1. ordered Mg0.5Cd0.5S [P3m1]: DFT (PBE) computed smallest valence-to-conduction band gap at the same k-point 1.926 eV
2. Al3Ni(1 1 1) slab [Pm-3m], 6.7-Å-thick slab: DFT (PBEsol) work function φ 4.24 eV